Simulation summary

| Crystal | Symmetry | Case | Theory | Remark | Result |
|---|---|---|---|---|---|
| YVN2 | R-3m | fixed YTaN2 cell | DFT (PBEsol) | - | resistivity times mean free path, ρλ (in the basal plane) 12.87 10⁻¹⁶ Ω m²; resistivity times mean free path, ρλ (along c) 18.39 10⁻¹⁶ Ω m² |
| Na2CoSnI6 | R3 | - | DFT (r2SCAN) | doubtful | volume 36 Å³ per atom |
| KHCl2 | I4/mcm | - | DFT (PBEsol) | - | static dielectric constant 7 |
| Ba5Bi2OS | P4/mmm | - | hybrid DFT (HSE06) | - | density 5.696 g/cm³; mean distance to the nearest neighbour 3.074 Å; lattice constant a 5.189 Å; lattice constant c 12.48 Å; mean distance from the S site to its 6 nearest neighbours 3.453 Å |